Computed values

PBEsol+DMFT run on CrOsTa2 (#123) finished: max. long-lived d moment (PM state) = 0.106 Bohr magnetons, largest equal-time local magnetic moment of any d shell = 1.769 Bohr magnetons, quasiparticle mass enhancement 1/Z = 1.106
DFT-r2SCAN run on ZnMg4Se2Te3 (C2/m) finished: effective mass of electrons = 0.25 m₀